Relaxed structures from a DFT study of an N vacancy near the interface of Si3N4 on Si(111)

They can include metastable forms and reference structures, such as a clean host or a free molecule. Learned potentials proposed many of the starting structures, and made any amorphous part.

A periodic cell (H25N82Si172, charge +1), relaxed in HSE06:
279
Lattice="11.5491 0 0 0 13.3358 0 -0.9832 0.6514 26.3475" pbc="T T T"
Si 1.611 3.389 0.502
Si 7.431 6.509 0.451
Si 11.143 6.692 0.458
Si 3.61 6.927 0.573
Si 1.775 10.187 0.642
Si 11.22 0.318 0.735
Si 5.281 3.6 0.703
Si 5.692 10.207 0.708
Si 3.492 0.184 0.759
Si 9.32 10.236 0.927
Si 9.35 3.392 0.988
Si 7.484 0.182 1.15
Si 1.639 5.691 1.189
Si 11.317 9.001 1.266
Si 7.476 8.853 1.394
Si 3.68 9.108 1.449
Si 5.444 5.763 1.525
Si 1.573 12.398 1.49
Si 3.488 2.38 1.567
Si 7.266 2.477 1.61
Si 9.327 5.669 1.585
Si 5.464 12.4 1.557
Si 11.325 2.417 1.725
Si 9.431 12.423 1.804
Si 1.67 5.699 3.676
Si 11.33 9.019 3.722
Si 7.453 8.985 3.799
Si 3.636 9.061 3.817
Si 3.558 2.388 3.916
Si 9.356 5.717 3.929
Si 5.515 5.752 3.889
Si 1.634 12.398 3.868
Si 5.485 12.404 3.903
Si 7.386 2.416 3.956
Si 11.306 2.392 4.04
Si 9.431 12.393 4.09
Si 1.695 7.913 4.55
Si 3.568 4.623 4.63
Si 9.404 7.953 4.626
Si 7.428 11.247 4.619
Si 3.569 11.272 4.634
Si 5.479 1.282 4.725
Si 7.42 4.628 4.714
Si 11.319 4.643 4.671
Si 5.525 7.959 4.679
Si 11.339 11.211 4.699
Si 1.671 1.258 4.752
Si 9.334 1.305 4.765
Si -0.252 4.629 7.045
Si 3.59 4.602 7.018
Si 1.699 7.92 6.953
Si 9.39 7.944 6.993
Si 5.523 7.957 7.035
Si -0.219 11.268 7.045
Si 3.594 11.271 6.986
Si 7.427 11.271 7.001
Si 1.679 1.268 7.1
Si 5.499 1.275 7.083
Si 9.345 1.281 7.119
Si 7.446 4.617 7.059
Si 9.373 10.168 7.744
Si 1.657 3.511 7.849
Si 3.611 6.81 7.805
Si 7.446 6.843 7.796
Si -0.228 6.853 7.804
Si 1.698 10.145 7.771
Si 5.507 10.181 7.822
Si 3.592 13.458 7.849
Si 5.53 3.508 7.854
Si 9.363 3.503 7.873
Si -0.252 13.506 7.869
Si 7.405 13.486 7.879
Si 7.435 6.827 10.146
Si 1.709 10.178 10.11
Si 9.386 10.17 10.076
Si 1.649 3.512 10.222
Si 5.567 3.499 10.234
Si 9.352 3.481 10.247
Si 3.639 6.776 10.173
Si -0.219 6.856 10.168
Si 5.515 10.177 10.191
Si 3.595 13.44 10.2
Si -0.247 13.539 10.248
Si 7.394 13.48 10.27
Si 3.61 2.353 10.839
Si 9.373 5.742 10.887
Si 3.586 9.003 10.878
Si -0.22 9.114 10.863
Si 7.474 9.058 10.862
Si 9.368 12.366 10.888
Si 1.693 5.744 11.004
Si 1.662 12.366 11.02
Si -0.274 2.441 11.119
Si 5.565 5.71 11.088
Si 5.469 12.354 11.132
Si 7.442 2.35 11.152
Si 3.602 2.353 13.133
Si 9.391 5.803 13.205
Si 3.544 8.993 13.204
Si 7.464 9.079 13.184
Si -0.222 9.171 13.197
Si 9.376 12.372 13.2
Si 1.787 5.78 13.381
Si 1.627 12.417 13.41
Si -0.3 2.562 13.545
Si 5.631 5.698 13.521
Si 7.442 2.316 13.614
Si 5.401 12.309 13.567
Si 9.433 8.039 13.924
Si 5.538 8.025 14.008
Si 7.461 11.257 14.026
Si 1.671 1.379 14.059
Si 3.664 4.483 14.079
Si 1.597 8.009 14.135
Si -0.228 4.996 14.209
Si 3.417 11.064 14.216
Si -0.309 11.353 14.217
Si 9.482 1.111 14.26
Si 5.304 1.214 14.342
Si 7.66 4.642 14.329
H 7.646 11.067 15.498
N 9.803 8.196 15.64
N 3.564 3.906 15.691
N 5.604 8.506 15.696
N 1.94 1.513 15.769
H 7.124 2.124 15.796
N -0.513 5.805 15.836
N 3.232 10.27 15.846
N 9.768 13.684 15.834
N 1.225 8.191 15.929
N 8.116 4.775 16.023
H 9.522 9.091 16.024
N 4.769 1.246 16.073
H 6.397 8.15 16.219
Si 3.348 2.28 16.315
H 1.582 0.764 16.363
Si -0.346 7.514 16.369
Si 10.859 12.365 16.434
Si 9.732 4.965 16.641
Si 4.603 9.513 16.588
H -0.285 3.141 16.673
N 7.172 2.229 16.807
Si 2.073 9.405 16.82
N 10.3 3.361 16.884
Si 8.749 13.414 17.188
Si 7.136 3.922 17.259
Si 4.074 4.415 17.273
N 7.037 13.026 17.268
Si 5.936 1.162 17.373
N 5.676 4.624 17.503
H 3.435 7.528 17.459
H 8.211 7.889 17.508
H 3.558 12.387 17.478
N 0.648 12.879 17.516
H 2.069 5.475 17.626
N 9.65 11.909 17.575
N 3.551 8.535 17.69
N 5.325 10.512 17.725
N 3.275 2.924 17.892
N 3.001 5.594 18.009
N 1.089 10.252 17.963
H 0.317 13.731 17.967
N 9.562 5.789 18.147
N -0.676 8.085 18.084
Si 6.676 11.523 18.054
Si 9.671 2.699 18.317
Si 9.276 7.413 18.384
N 3.243 12.099 18.397
N 9.413 1.024 18.451
N 7.889 10.353 18.509
N 8.19 3.592 18.646
Si 1.574 11.859 18.584
H 10.041 5.357 18.928
N 5.124 1.449 19.005
Si 0.085 9.295 19.043
Si 9.274 11.227 19.082
H 0.149 3.518 19.204
Si 4.481 11.182 19.163
N 6.092 8.116 19.312
Si 4.408 8.429 19.311
H 7.333 1.074 19.521
Si 3.761 2.579 19.451
N -0.587 2.88 19.473
N 5.902 12.087 19.468
Si 7.335 9.249 19.637
Si 3.09 5.588 19.736
Si 8.69 0.664 19.945
H 1.617 1.815 19.899
N 8.443 7.776 19.964
N 10.376 10.173 19.957
N 3.686 7.163 20.113
Si 7.798 4.169 20.174
N 4.091 9.847 20.23
Si 5.596 13.61 20.153
N 4.071 4.182 20.266
N 6.61 5.409 20.28
N 1.526 11.947 20.335
N 8.596 12.317 20.268
Si 6.798 7.012 20.443
N 1.179 8.987 20.354
N 2.433 2.001 20.476
N 1.546 6.095 20.543
Si 2.19 7.682 20.849
H 9.031 7.885 20.798
N 9.289 4.52 20.934
Si 10.371 3.145 21.043
N 9.162 1.806 21.163
N 6.773 3.238 21.231
Si 5.513 4.415 21.226
N 7.171 9.929 21.169
N 4.371 12.958 21.219
Si 1.346 10.508 21.326
N 6.572 0.654 21.552
Si 2.757 12.538 21.554
Si 10.214 10.104 21.75
Si 7.725 11.538 21.667
N 0.356 3.905 21.805
Si 0.677 5.565 21.918
Si 7.607 1.96 21.978
Si 3.739 9.671 22.029
N 6.501 7.358 22.113
Si 2.053 1.989 22.193
N 2.719 10.966 22.288
N 2.728 8.272 22.375
Si 9.431 5.046 22.52
N -0.829 6.201 22.523
Si 6.579 8.982 22.512
N 0.142 10.463 22.483
N 9.105 11.155 22.547
Si 5.48 13.136 22.544
N 9.615 8.696 22.714
N 2.418 13.694 22.717
N 5.193 4.987 22.868
N 5.064 9.575 23.032
N 6.525 11.888 22.966
H 2.614 5.501 23.132
N 0.589 1.915 23.194
N 3.32 2.703 23.24
N 8.063 5.535 23.31
N 1.694 5.905 23.288
N 9.942 3.6 23.377
Si 6.459 6.12 23.381
Si 0.093 3.518 23.503
Si 10.485 7.484 23.638
N 7.801 1.9 23.672
Si 8.896 9.916 23.746
Si 1.969 7.561 23.781
Si 3.283 1.077 23.999
Si 4.389 3.852 24.002
N 7.277 9.533 24.035
Si 5.944 10.663 24.047
N 4.949 13.904 23.979
N 0.421 8.232 24.105
Si 0.176 9.967 24.149
Si 6.342 1.514 24.556
Si 9.119 2.671 24.584
Si 0.582 1.706 24.902
N 5.587 2.971 24.874
N 10.152 10.166 24.866
H 1.985 11.247 24.947
Si 8.357 5.718 24.997
H 3.889 8.007 24.975
N 6.736 6.466 25.142
N 9.686 6.889 25.118
N 0.625 3.487 25.167
H 6.268 3.641 25.226
N 2.956 7.667 25.176
N 1.108 10.848 25.25
H 4.952 12.251 25.21
H 3.39 5.579 25.322
H 10.1 11.075 25.304
N 2.16 0.982 25.366
N 10.344 1.476 25.354
N 3.884 4.698 25.39
N 5.073 11.25 25.368
N 8.546 4.047 25.583
H 7.653 13.312 25.607
H 8.142 11.266 25.835
N 7.04 0.74 25.858

A periodic cell (H25N82Si172, net moment 1 μB), relaxed in HSE06:
279
Lattice="11.5491 0 0 0 13.3358 0 -0.9832 0.6514 26.3475" pbc="T T T"
Si 1.612 3.395 0.504
Si 7.434 6.51 0.453
Si 11.143 6.696 0.455
Si 3.61 6.932 0.557
Si 1.777 10.191 0.626
Si 11.222 0.322 0.733
Si 5.279 3.603 0.703
Si 5.689 10.213 0.706
Si 3.489 0.19 0.762
Si 9.319 10.242 0.922
Si 9.348 3.394 0.998
Si 7.483 0.188 1.151
Si 1.64 5.697 1.184
Si 11.316 9.008 1.252
Si 7.475 8.858 1.389
Si 3.678 9.111 1.442
Si 5.441 5.768 1.52
Si 1.571 12.399 1.486
Si 3.488 2.384 1.573
Si 7.262 2.481 1.615
Si 9.329 5.673 1.59
Si 5.461 12.406 1.555
Si 11.326 2.419 1.728
Si 9.431 12.428 1.801
Si 1.668 5.702 3.671
Si 11.325 9.021 3.713
Si 7.449 8.988 3.794
Si 3.631 9.063 3.81
Si 3.557 2.388 3.922
Si 9.353 5.72 3.931
Si 5.51 5.755 3.885
Si 1.63 12.399 3.863
Si 5.48 12.409 3.9
Si 7.382 2.418 3.959
Si 11.305 2.391 4.042
Si 9.427 12.396 4.085
Si 1.689 7.916 4.545
Si 3.564 4.624 4.629
Si 9.4 7.957 4.624
Si 3.565 11.275 4.629
Si 7.422 11.252 4.611
Si 5.478 1.281 4.739
Si 7.416 4.631 4.713
Si 11.317 4.643 4.668
Si 5.52 7.962 4.674
Si 11.333 11.213 4.692
Si 1.668 1.256 4.756
Si 9.331 1.307 4.765
Si 1.692 7.922 6.947
Si -0.256 4.628 7.04
Si 3.585 4.601 7.015
Si 9.381 7.947 6.991
Si 5.515 7.96 7.029
Si -0.231 11.271 7.036
Si 3.586 11.275 6.98
Si 7.417 11.277 6.99
Si 1.675 1.265 7.105
Si 5.501 1.271 7.1
Si 9.341 1.28 7.117
Si 7.44 4.619 7.057
Si 9.358 10.176 7.733
Si 1.652 3.509 7.847
Si 3.603 6.809 7.799
Si 7.436 6.845 7.793
Si -0.236 6.851 7.796
Si 1.686 10.151 7.759
Si 5.5 10.186 7.814
Si 5.525 3.51 7.856
Si 9.358 3.503 7.869
Si -0.261 13.505 7.872
Si 3.588 13.456 7.861
Si 7.413 13.481 7.898
Si 7.42 6.831 10.143
Si 1.69 10.183 10.092
Si 9.362 10.179 10.059
Si 1.641 3.51 10.219
Si 5.561 3.502 10.236
Si 9.345 3.48 10.243
Si 3.629 6.778 10.165
Si -0.232 6.852 10.158
Si 5.505 10.182 10.18
Si 3.589 13.435 10.215
Si -0.259 13.533 10.251
Si 7.415 13.465 10.299
Si 3.604 2.355 10.84
Si 3.569 9.011 10.848
Si -0.249 9.118 10.821
Si 9.358 5.741 10.877
Si 7.457 9.062 10.858
Si 1.683 5.743 10.996
Si 9.39 12.342 10.957
Si 1.644 12.364 11.025
Si -0.282 2.438 11.117
Si 5.553 5.713 11.097
Si 5.477 12.355 11.137
Si 7.438 2.348 11.151
Si 3.607 2.364 13.134
Si -0.268 9.173 13.138
Si 9.371 5.806 13.192
Si 3.501 9.012 13.159
Si 7.422 9.083 13.179
Si 9.494 12.283 13.291
Si 1.775 5.771 13.371
Si 1.67 12.425 13.408
Si -0.305 2.561 13.542
Si 5.614 5.723 13.534
Si 7.447 2.308 13.607
Si 5.453 12.312 13.566
Si 9.391 8.048 13.9
Si 1.673 1.382 14.045
Si 5.471 8.065 14.005
Si 7.508 11.249 14.044
Si 3.66 4.49 14.089
Si 1.544 8.008 14.067
Si -0.248 5.002 14.194
Si 3.467 11.089 14.178
Si 9.492 1.087 14.256
Si 5.31 1.215 14.338
Si 7.648 4.644 14.329
Si -0.023 11.227 14.526
H 7.636 11.031 15.517
N 9.726 8.182 15.618
N 3.547 3.913 15.698
N 5.448 8.597 15.651
N 1.937 1.52 15.753
H 7.119 2.12 15.806
N -0.536 5.815 15.811
N 1.125 8.264 15.82
N 3.113 10.371 15.795
N 9.727 0.412 15.862
N 8.1 4.772 16.024
H 9.394 9.049 16.026
N 4.766 1.256 16.062
H 6.167 8.183 16.237
Si 1.437 9.969 16.207
Si 3.342 2.28 16.311
Si -0.386 7.537 16.322
H 1.567 0.784 16.358
Si 10.847 12.491 16.505
Si 9.719 4.979 16.635
Si 4.384 9.505 16.636
H -0.296 3.155 16.666
N 7.165 2.221 16.817
N 10.291 3.377 16.883
Si 8.695 13.444 17.201
Si 7.121 3.921 17.265
Si 4.049 4.411 17.29
N 6.997 13.025 17.279
Si 5.915 1.158 17.377
N 5.656 4.606 17.514
H 3.278 7.586 17.524
H 8.199 7.899 17.535
H 3.527 12.336 17.487
N 9.622 11.952 17.585
N 0.631 13.015 17.577
H 2.028 5.457 17.671
N 5.25 10.54 17.686
N 3.692 8.474 17.797
N 3.269 2.9 17.894
N 0.955 10.385 17.875
H 0.372 0.562 18.011
N 2.962 5.548 18.05
N 10.868 8.111 18.039
Si 6.616 11.506 18.043
N 9.565 5.803 18.14
Si 9.661 2.713 18.314
Si 9.288 7.431 18.385
N 3.209 12.116 18.424
N 9.389 1.045 18.459
N 7.862 10.364 18.511
N 8.184 3.608 18.648
Si 1.533 11.917 18.591
H 10.053 5.369 18.913
N 5.121 1.442 19.012
Si 0.096 9.342 18.972
Si 4.442 11.144 19.149
Si 9.252 11.241 19.077
H 0.141 3.535 19.195
Si 4.454 8.373 19.31
N 6.144 8.106 19.37
H 7.327 1.092 19.539
Si 3.76 2.57 19.456
N -0.587 2.889 19.464
N 5.868 12.063 19.479
Si 7.359 9.252 19.658
Si 3.087 5.585 19.76
H 1.608 1.82 19.91
N 10.363 10.18 19.943
Si 8.683 0.672 19.953
N 8.492 7.78 19.984
Si 7.795 4.171 20.18
N 3.716 7.13 20.169
Si 5.584 13.59 20.155
N 4.07 4.168 20.281
N 6.619 5.415 20.302
N 1.202 9.024 20.283
N 4.127 9.813 20.251
N 1.504 11.971 20.347
N 8.585 12.328 20.275
N 2.427 1.998 20.485
N 1.528 6.119 20.536
Si 6.847 7.015 20.474
Si 2.199 7.707 20.812
H 9.097 7.889 20.804
N 9.287 4.521 20.94
Si 10.372 3.153 21.034
N 9.167 1.813 21.171
N 6.771 3.236 21.235
Si 5.513 4.418 21.23
N 7.192 9.935 21.19
N 4.361 12.994 21.242
Si 1.353 10.507 21.302
N 6.579 0.647 21.555
Si 2.75 12.543 21.556
Si 10.21 10.116 21.733
Si 7.724 11.551 21.673
N 0.344 3.922 21.802
Si 0.668 5.585 21.907
Si 7.607 1.96 21.977
Si 3.751 9.671 22.01
N 6.533 7.36 22.142
Si 2.059 1.983 22.199
N 2.725 10.968 22.272
N 2.694 8.297 22.361
Si 9.431 5.046 22.526
N -0.84 6.213 22.523
Si 6.587 8.987 22.523
N 0.148 10.446 22.464
N 9.113 11.176 22.552
Si 5.478 13.145 22.551
N 9.612 8.71 22.721
N 2.41 13.691 22.735
N 5.195 4.989 22.877
N 5.061 9.562 23.046
N 6.516 11.891 22.975
H 2.604 5.508 23.12
N 0.593 1.932 23.196
N 3.324 2.703 23.247
N 8.061 5.519 23.323
N 1.684 5.908 23.286
N 9.949 3.614 23.398
Si 6.463 6.12 23.39
Si 0.099 3.536 23.502
Si 10.476 7.494 23.637
N 7.802 1.909 23.676
Si 8.898 9.935 23.744
Si 1.961 7.57 23.764
Si 3.285 1.078 24.005
Si 4.391 3.855 24.004
N 7.282 9.548 24.048
Si 5.937 10.663 24.049
N 4.952 13.911 23.993
N 0.413 8.233 24.115
Si 0.177 9.969 24.134
Si 6.344 1.524 24.56
Si 9.12 2.677 24.588
Si 0.585 1.718 24.902
N 5.588 2.979 24.885
N 10.158 10.185 24.865
H 1.997 11.236 24.933
Si 8.358 5.713 25.004
H 3.882 8.023 24.956
N 9.682 6.89 25.122
N 0.63 3.496 25.172
H 6.272 3.651 25.227
N 6.738 6.461 25.153
N 2.953 7.671 25.161
N 1.114 10.85 25.236
H 4.947 12.257 25.209
H 3.386 5.582 25.32
H 10.115 11.105 25.283
N 2.159 0.992 25.372
N 10.348 1.482 25.356
N 3.878 4.7 25.393
N 5.065 11.256 25.369
N 8.544 4.046 25.597
H 7.648 13.317 25.609
H 8.14 11.278 25.833
N 7.047 0.752 25.863

A periodic cell (H25N82Si172, charge -1), relaxed in HSE06:
279
Lattice="11.5491 0 0 0 13.3358 0 -0.9832 0.6514 26.3475" pbc="T T T"
Si 1.613 3.392 0.502
Si 7.435 6.507 0.453
Si 11.144 6.692 0.454
Si 3.612 6.928 0.556
Si 1.78 10.187 0.625
Si 11.225 0.319 0.732
Si 5.281 3.6 0.703
Si 5.692 10.21 0.704
Si 3.491 0.188 0.761
Si 9.322 10.236 0.922
Si 9.348 3.391 1.001
Si 7.488 0.184 1.149
Si 1.641 5.694 1.186
Si 11.319 9.003 1.255
Si 7.475 8.853 1.39
Si 3.68 9.107 1.442
Si 5.442 5.764 1.521
Si 1.574 12.395 1.488
Si 3.487 2.382 1.573
Si 7.263 2.476 1.617
Si 9.33 5.671 1.592
Si 5.465 12.404 1.555
Si 11.326 2.415 1.728
Si 9.434 12.421 1.802
Si 1.667 5.698 3.673
Si 11.325 9.018 3.715
Si 7.449 8.984 3.795
Si 3.631 9.059 3.811
Si 3.553 2.385 3.921
Si 9.352 5.716 3.933
Si 5.51 5.75 3.886
Si 1.629 12.394 3.865
Si 5.481 12.405 3.9
Si 7.379 2.413 3.961
Si 11.303 2.385 4.04
Si 9.427 12.392 4.086
Si 1.689 7.912 4.548
Si 3.563 4.62 4.632
Si 9.4 7.953 4.628
Si 7.423 11.248 4.616
Si 3.565 11.271 4.632
Si 5.472 1.278 4.738
Si 7.415 4.627 4.717
Si 11.316 4.637 4.669
Si 5.521 7.958 4.676
Si 11.332 11.209 4.697
Si 1.666 1.251 4.759
Si 9.329 1.303 4.768
Si 1.689 7.918 6.95
Si -0.259 4.62 7.039
Si 3.582 4.597 7.018
Si 9.381 7.945 6.996
Si 5.514 7.956 7.031
Si -0.233 11.266 7.042
Si 3.584 11.27 6.984
Si 7.417 11.274 6.995
Si 1.67 1.258 7.108
Si 5.493 1.267 7.096
Si 9.336 1.275 7.119
Si 7.438 4.615 7.061
Si 9.357 10.172 7.746
Si 1.649 3.503 7.85
Si -0.237 6.841 7.796
Si 3.602 6.806 7.801
Si 7.436 6.842 7.798
Si 1.685 10.146 7.767
Si 5.499 10.182 7.82
Si 5.52 3.504 7.86
Si 9.354 3.497 7.874
Si -0.266 13.5 7.881
Si 3.582 13.451 7.867
Si 7.403 13.481 7.896
Si 7.421 6.829 10.147
Si 1.684 10.176 10.101
Si 9.366 10.183 10.075
Si 1.637 3.502 10.222
Si 5.556 3.495 10.24
Si 9.342 3.475 10.248
Si -0.231 6.849 10.155
Si 3.627 6.776 10.166
Si 5.506 10.178 10.186
Si 3.578 13.424 10.222
Si -0.274 13.521 10.26
Si 7.41 13.462 10.293
Si 3.599 2.345 10.844
Si -0.25 9.103 10.833
Si 9.36 5.737 10.878
Si 3.568 9.008 10.854
Si 7.462 9.061 10.864
Si 1.683 5.736 10.996
Si 9.368 12.347 10.978
Si 1.631 12.356 11.042
Si -0.286 2.428 11.12
Si 5.551 5.71 11.094
Si 5.474 12.353 11.14
Si 7.432 2.343 11.154
Si 3.596 2.347 13.139
Si -0.234 9.183 13.147
Si 9.371 5.809 13.194
Si 3.505 9.006 13.167
Si 7.442 9.092 13.185
Si 9.528 12.269 13.303
Si 1.787 5.758 13.369
Si 1.658 12.407 13.428
Si -0.323 2.548 13.545
Si 5.611 5.731 13.529
Si 7.439 2.318 13.613
Si 5.452 12.295 13.568
Si 9.421 8.052 13.888
Si 5.485 8.072 14.001
Si 7.518 11.272 14.025
Si 1.657 1.368 14.051
Si 3.664 4.478 14.08
Si 1.552 7.985 14.068
Si 9.457 1.074 14.234
Si -0.244 4.991 14.184
Si 3.469 11.085 14.182
Si 5.306 1.202 14.331
Si 7.637 4.649 14.318
Si 0.002 11.201 14.575
H 7.625 11.037 15.5
N 9.742 8.172 15.616
N 3.555 3.909 15.696
N 5.469 8.572 15.658
N 1.928 1.524 15.758
H 7.121 2.126 15.805
N -0.533 5.806 15.802
N 1.151 8.235 15.828
N 3.148 10.353 15.795
N 9.704 0.42 15.854
N 8.089 4.781 16.017
H 9.429 9.052 16.01
N 4.759 1.246 16.06
H 6.173 8.127 16.24
Si 1.438 9.981 16.161
Si 3.34 2.276 16.307
Si -0.363 7.531 16.312
H 1.548 0.804 16.377
Si 10.86 12.508 16.486
H -0.317 3.144 16.636
Si 9.712 4.984 16.618
Si 4.406 9.492 16.632
N 7.147 2.235 16.817
N 10.278 3.38 16.872
Si 8.698 13.438 17.195
Si 7.113 3.932 17.259
Si 4.048 4.411 17.285
N 6.996 13.029 17.285
Si 5.912 1.157 17.371
N 5.651 4.621 17.525
H 3.273 7.591 17.524
H 8.205 7.916 17.533
H 3.531 12.325 17.486
N 9.629 11.963 17.586
N 0.625 13.035 17.61
H 2.023 5.465 17.671
N 5.266 10.529 17.694
N 3.713 8.465 17.799
N 3.274 2.899 17.892
N 0.971 10.385 17.873
N -0.667 8.107 18.039
Si 6.623 11.506 18.044
H 0.342 0.556 18.08
N 2.958 5.542 18.051
N 9.56 5.808 18.126
Si 9.652 2.716 18.299
Si 9.299 7.439 18.37
N 3.216 12.112 18.427
N 9.38 1.052 18.453
N 7.872 10.369 18.515
N 8.18 3.616 18.643
Si 1.534 11.915 18.585
H 10.074 5.381 18.886
N 5.122 1.441 19.014
Si 0.113 9.347 18.959
Si 4.448 11.136 19.144
Si 9.265 11.249 19.071
H 0.146 3.528 19.17
Si 4.464 8.367 19.311
N -0.591 2.895 19.447
N 6.155 8.107 19.375
H 7.326 1.096 19.547
Si 3.765 2.568 19.451
N 5.872 12.058 19.485
Si 7.371 9.253 19.657
Si 3.09 5.583 19.758
Si 8.685 0.675 19.948
H 1.625 1.779 19.911
N 10.373 10.185 19.942
N 8.503 7.78 19.98
Si 7.796 4.174 20.175
N 3.722 7.125 20.172
Si 5.587 13.587 20.154
N 4.072 4.166 20.284
N 6.623 5.418 20.305
N 1.207 9.021 20.288
N 4.134 9.807 20.255
N 8.592 12.332 20.277
N 1.516 11.969 20.351
N 2.433 1.998 20.486
N 1.532 6.118 20.537
Si 6.862 7.017 20.473
Si 2.205 7.706 20.811
H 9.112 7.888 20.795
N 9.287 4.521 20.941
Si 10.375 3.157 21.014
N 9.173 1.817 21.168
N 6.775 3.239 21.235
Si 5.516 4.419 21.227
N 7.202 9.934 21.192
N 4.366 12.995 21.247
Si 1.361 10.505 21.3
N 6.581 0.65 21.558
Si 2.757 12.535 21.557
Si 10.218 10.119 21.726
Si 7.732 11.552 21.669
N 0.338 3.922 21.797
Si 0.668 5.585 21.903
Si 7.612 1.962 21.973
Si 3.758 9.667 22.01
N 6.544 7.36 22.143
Si 2.067 1.977 22.198
N 2.732 10.962 22.278
N 2.703 8.29 22.363
Si 9.434 5.043 22.526
N -0.838 6.213 22.523
Si 6.595 8.987 22.522
N 0.154 10.446 22.465
N 9.121 11.178 22.55
Si 5.484 13.144 22.551
N 9.619 8.712 22.72
N 2.414 13.685 22.737
N 5.198 4.989 22.877
N 5.069 9.559 23.047
N 6.523 11.891 22.975
H 2.603 5.503 23.116
N 0.6 1.932 23.194
N 3.33 2.699 23.247
N 8.064 5.514 23.324
N 1.683 5.903 23.285
N 9.953 3.621 23.41
Si 6.467 6.119 23.388
Si 0.101 3.535 23.497
Si 10.479 7.495 23.636
N 7.808 1.91 23.674
Si 8.906 9.938 23.74
Si 1.964 7.565 23.761
Si 3.29 1.075 24.005
Si 4.396 3.853 24.002
N 7.29 9.549 24.048
Si 5.944 10.662 24.047
N 4.957 13.908 23.996
N 0.417 8.231 24.114
Si 0.182 9.967 24.131
Si 6.35 1.523 24.557
Si 9.123 2.678 24.59
Si 0.59 1.719 24.9
N 5.594 2.978 24.883
N 10.164 10.185 24.865
H 2.004 11.229 24.934
Si 8.36 5.711 25.004
H 3.884 8.018 24.955
N 9.685 6.888 25.121
N 0.635 3.495 25.17
H 6.278 3.65 25.224
N 6.741 6.46 25.153
N 2.955 7.666 25.161
N 1.118 10.847 25.236
H 4.955 12.255 25.208
H 3.386 5.576 25.319
H 10.122 11.104 25.284
N 2.163 0.99 25.372
N 10.352 1.481 25.356
N 3.881 4.695 25.392
N 5.073 11.255 25.369
N 8.542 4.044 25.6
H 7.655 13.316 25.606
H 8.143 11.272 25.833
N 7.054 0.752 25.86
